[DFT-r2SCAN] a-InGaZnO4 model prepared by cooling at 3 K/ps, In atom (bonded to 6 O; 2.85 Å from the defect) at interstitial H (charge +1; as a hydroxyl; nearest metals Ga at 2.3 Å, In at 2.5 Å, In at 2.8 Å, In at 3.1 Å and Zn at 3.2 Å) (remark: such values missed their lab check, which had only other elements; a learned potential made the glass): quadrupole coupling C_Q of ¹¹⁵In = 184 MHz, field-gradient asymmetry η = 0.73
[LAK on r2SCAN geometries] amorphous ternary oxide containing indium and gallium in a mole ratio of 1 to 1, In atom (with a share of the trapped electrons; neighbours O at 2.12, 2.16, 2.20 and 2.24 Å; nearest metal In at 2.87 Å; 2.98 Å from the defect) at interstitial H (charge -1; as a hydroxyl; nearest metals In at 2.7 Å, In at 2.7 Å, Ga at 2.9 Å, In at 3.0 Å and In at 3.0 Å) (remark: such values missed their lab check, which had only other elements; a learned potential made the glass; metals trap two of the electrons, and in HSE06 such forms are almost never as stable as charge +1): quadrupole coupling C_Q of ¹¹⁵In = 166 MHz, field-gradient asymmetry η = 0.30
[DFT-r2SCAN] amorphous In-Ga-Zn oxide (In:Ga:Zn = 2:1:1), In atom (bonded to 6 O; 2.60 Å from the defect) at interstitial H (charge -1; as a hydroxyl; nearest metals In at 2.5 Å, Zn at 2.5 Å, In at 2.6 Å, In at 2.6 Å and Zn at 2.7 Å) (remark: such values missed their lab check, which had only other elements; a learned potential made the glass; metals trap two of the electrons, and in HSE06 such forms are almost never as stable as charge +1): quadrupole coupling C_Q of ¹¹⁵In = -119 MHz, field-gradient asymmetry η = 0.81
[HSE06 on r2SCAN geometries] a-In2O3, In atom (bonded to 5 O; 3.64 Å from the defect) at an O vacancy (charge +2; the missing O was bonded to 3 In; nearest metals In at 2.2 Å, In at 2.4 Å, In at 2.6 Å, In at 3.2 Å and In at 3.6 Å) (remark: such values missed their lab check, which had only other elements; a learned potential made the glass): quadrupole coupling C_Q of ¹¹⁵In = -245 MHz
[LAK on r2SCAN geometries] amorphous In-Ga oxide (In:Ga = 2:1), In atom (bonded to 5 O and 1 H; to 6 O without the defect; 2.02 Å from the defect) at an O vacancy holding one H (charge -1; as H on metal; the missing O was bonded to 2 In and 1 Ga; nearest metals In at 1.8 Å, In at 2.2 Å, Ga at 2.9 Å, Ga at 3.2 Å and Ga at 3.2 Å) (remark: such values missed their lab check, which had only other elements; a learned potential made the glass; it may ionize in a larger cell; metals trap two of the electrons, and in HSE06 such forms are almost never as stable as charge +1): quadrupole coupling C_Q of ¹¹⁵In = -228 MHz
[DFT-r2SCAN] amorphous ternary oxide containing indium and zinc in a mole ratio of 1 to 1, In atom (bonded to 4 O at 2.04 to 2.21 Å), sample 1, generated by quenching, no defect introduced (remark: such values missed their lab check, which had only other elements; a learned potential made the glass): quadrupole coupling C_Q of ¹¹⁵In = -305 MHz, field-gradient asymmetry η = 0.78
[LAK on r2SCAN geometries] amorphous multicomponent oxide with In, Ga and Zn cations in a mole ratio of 5:1:3, In atom (bonded to 5 O at 2.05 to 2.46 Å), sample 3, generated by quenching, no defect introduced (remark: such values missed their lab check, which had only other elements; a learned potential made the glass): quadrupole coupling C_Q of ¹¹⁵In = 223 MHz
[LAK on r2SCAN geometries] amorphous In-Ga-Zn oxide (In:Ga:Zn = 3:2:1), In atom (bonded to 5 O; 2.49 Å from the defect) at interstitial H (charge -1; as H on metal; nearest metals Ga at 1.8 Å, In at 2.0 Å, Zn at 2.4 Å, In at 2.5 Å and Ga at 2.8 Å) (remark: such values missed their lab check, which had only other elements; a learned potential made the glass; usually not the lowest form at this charge; includes a lasting rearrangement of the glass): quadrupole coupling C_Q of ¹¹⁵In = 144 MHz
[HSE06 on r2SCAN geometries] amorphous In-Zn oxide (In:Zn = 5:1), In atom (bonded to 6 O; 3.21 Å from the defect) at interstitial H (charge -1; as H on metal; nearest metals In at 1.9 Å, In at 2.3 Å, Zn at 2.6 Å, Zn at 2.9 Å and In at 3.2 Å) (remark: such values missed their lab check, which had only other elements; a learned potential made the glass; usually not the lowest form at this charge): quadrupole coupling C_Q of ¹¹⁵In = -315 MHz
[HSE06 on r2SCAN geometries] amorphous multicomponent oxide with In, Ga and Zn cations in a mole ratio of 1:2:1, In atom (bonded to 6 O; 4.00 Å from the defect) at an O vacancy holding one H (charge -1; as H on metal; the missing O was bonded to 1 In and 2 Ga; nearest metals In at 1.6 Å, Ga at 1.7 Å, Ga at 2.0 Å, Zn at 3.4 Å and In at 3.8 Å) (remark: such values missed their lab check, which had only other elements; a learned potential made the glass; metals trap two of the electrons, and in HSE06 such forms are almost never as stable as charge +1; the sign means little, as η is near 1): quadrupole coupling C_Q of ¹¹⁵In = 107 MHz
[DFT-r2SCAN] amorphous multicomponent oxide with In, Ga and Zn cations in a mole ratio of 1:3:2, In atom (bonded to 5 O; 3.54 Å from the defect) at an O vacancy holding one H (charge -1; as H on metal; the missing O was bonded to 1 In and 2 Ga; nearest metals Ga at 1.5 Å, Ga at 1.7 Å, In at 2.7 Å, Zn at 3.1 Å and In at 3.5 Å) (remark: such values missed their lab check, which had only other elements; a learned potential made the glass; metals trap two of the electrons, and in HSE06 such forms are almost never as stable as charge +1): quadrupole coupling C_Q of ¹¹⁵In = -212 MHz, field-gradient asymmetry η = 0.84
[LAK on r2SCAN geometries] amorphous multicomponent oxide with In, Ga and Zn cations in a mole ratio of 1:1:4, In atom (bonded to 5 O; 2.74 Å from the defect) at interstitial H (charge -1; as a hydroxyl; nearest metals Zn at 2.4 Å, Zn at 2.6 Å, Zn at 2.6 Å, Ga at 2.7 Å and In at 2.7 Å) (remark: such values missed their lab check, which had only other elements; a learned potential made the glass; the structure isn't a minimum in HSE06; it may ionize in a larger cell; metals trap two of the electrons, and in HSE06 such forms are almost never as stable as charge +1): quadrupole coupling C_Q of ¹¹⁵In = -142 MHz
[HSE06 on r2SCAN geometries] amorphous multicomponent oxide with In, Ga and Zn cations in a mole ratio of 5:1:6, In atom (with a share of the trapped electrons; neighbours O at 2.10, 2.10 and 2.13 Å; nearest metal Ga at 2.59 Å; 1.78 Å from the defect) at an O vacancy (charge 0; the missing O was bonded to 2 In and 1 Ga; nearest metals Ga at 1.5 Å, In at 1.8 Å, Zn at 3.2 Å, In at 3.3 Å and Zn at 3.4 Å) (remark: such values missed their lab check, which had only other elements; a learned potential made the glass; includes a lasting rearrangement of the glass): quadrupole coupling C_Q of ¹¹⁵In = -268 MHz, field-gradient asymmetry η = 0.79
[LAK on r2SCAN geometries] amorphous multicomponent oxide with In, Ga and Zn cations in a mole ratio of 1:1:2, In atom (bonded to 6 O; 3.34 Å from the defect) at an O vacancy holding one H (charge +1; as H on metal; the missing O was bonded to 1 In, 1 Ga and 2 Zn; nearest metals Zn at 1.9 Å, Ga at 1.9 Å, In at 2.2 Å, Zn at 2.4 Å and In at 3.4 Å) (remark: such values missed their lab check, which had only other elements; a learned potential made the glass; the sign means little, as η is near 1): quadrupole coupling C_Q of ¹¹⁵In = 351 MHz
[HSE06 on r2SCAN geometries] amorphous In-Ga-Zn oxide (In:Ga:Zn = 1:4:1), In atom (bonded to 5 O; to 6 O without the defect; 3.71 Å from the defect) at interstitial H (charge -1; as a hydroxyl; nearest metals Ga at 2.4 Å, Ga at 2.5 Å, Ga at 2.9 Å, In at 3.1 Å and Ga at 3.3 Å) (remark: such values missed their lab check, which had only other elements; a learned potential made the glass; metals trap two of the electrons, and in HSE06 such forms are almost never as stable as charge +1): quadrupole coupling C_Q of ¹¹⁵In = 268 MHz
[DFT-r2SCAN] amorphous In-Ga-Zn oxide (In:Ga:Zn = 10:1:1), In atom (bonded to 5 O at 2.05 to 2.15 Å), defect-free, quenched sample 4 (remark: such values missed their lab check, which had only other elements; a learned potential made the glass): quadrupole coupling C_Q of ¹¹⁵In = 197 MHz, field-gradient asymmetry η = 0.34
[HSE06 on r2SCAN geometries] amorphous multicomponent oxide with In, Ga and Zn cations in a mole ratio of 2:2:1, In atom (bonded to 6 O; 3.36 Å from the defect) at interstitial H (charge -1; as H on metal; nearest metals Ga at 1.6 Å, In at 2.5 Å, Zn at 3.3 Å, Zn at 3.3 Å and In at 3.3 Å) (remark: such values missed their lab check, which had only other elements; a learned potential made the glass; usually not the lowest form at this charge; the sign means little, as η is near 1): quadrupole coupling C_Q of ¹¹⁵In = -277 MHz
[DFT-r2SCAN] amorphous multicomponent oxide with In, Ga and Zn cations in a mole ratio of 3:1:2, In atom (bonded to 5 O; to 6 O without the defect; 3.59 Å from the defect) at an O vacancy (charge +2; the missing O was bonded to 3 In and 1 Zn; nearest metals Zn at 1.9 Å, In at 2.3 Å, In at 2.4 Å, In at 2.6 Å and In at 3.4 Å) (remark: such values missed their lab check, which had only other elements; a learned potential made the glass; includes a lasting rearrangement of the glass): quadrupole coupling C_Q of ¹¹⁵In = -192 MHz, field-gradient asymmetry η = 0.72
[r2SCAN with semicore states] amorphous In-Ga-Zn oxide (In:Ga:Zn = 4:1:1), In atom (bonded to 5 O at 2.06 to 2.40 Å), defect-free, quenched sample 3 (remark: such values missed their lab check, which had only other elements; a learned potential made the glass): quadrupole coupling C_Q of ¹¹⁵In = -300 MHz
[LAK on r2SCAN geometries] amorphous ternary oxide containing indium and gallium in a mole ratio of 3 to 1, In atom (bonded to 6 O; to 7 O without the defect; 3.25 Å from the defect) at an O vacancy holding one H (charge -1; as H on metal; the missing O was bonded to 2 In and 1 Ga; nearest metals In at 2.0 Å, In at 2.0 Å, In at 3.4 Å, In at 3.4 Å and In at 3.5 Å) (remark: such values missed their lab check, which had only other elements; a learned potential made the glass; metals trap two of the electrons, and in HSE06 such forms are almost never as stable as charge +1): quadrupole coupling C_Q of ¹¹⁵In = 156 MHz
[LAK on r2SCAN geometries] amorphous ternary oxide containing indium and zinc in a mole ratio of 2 to 1, In atom (bonded to 6 O; 3.74 Å from the defect) at interstitial H (charge -1; as H on metal; nearest metals In at 1.9 Å, In at 2.1 Å, In at 3.6 Å, In at 3.7 Å and In at 3.8 Å) (remark: such values missed their lab check, which had only other elements; a learned potential made the glass; usually not the lowest form at this charge; the sign means little, as η is near 1): quadrupole coupling C_Q of ¹¹⁵In = 215 MHz